First-principles data

formula & system & theory & remark & result \\
\hline
slab model of the tetragonal Hf₀.₅Zr₀.₅O₂ (001) surface (P42/nmc, free-standing, 6 cation layers) & indexed using lattice parameters 3.6, 3.6 and 5.2 Å, Hf planes alternating with Zr planes, 1 exchange(s) of type O → 2 Cl per 26 Å² on each of the two surfaces & LDA on r2SCAN+rVV10 geometries & not checked against measurements; it may have no barrier to the lower form; only metastable & surface energy γ (mean of both faces, relative to the crystal and free HCl and H2O at 0 K) 1.13 J/m^2; excess energy over the bulk monoclinic (P21/c) polymorph and free HCl and H₂O molecules at 0 K 386.4 meV per cation \\
a free-standing (010) film of 6 cation layers cut from polar orthorhombic (Pca21) ZrO2 & polar axis c, with 2 NH3 taken up on each face per 27 Å² cell & r2SCAN on r2SCAN+rVV10 geometries & not checked against measurements & surface energy γ (mean of both faces, relative to the crystal and free NH3 at 0 K) 0.47 J/m^2; energy above the monoclinic bulk (space group P21/c), with NH₃ referenced to the free molecule at 0 K 180.1 meV per cation \\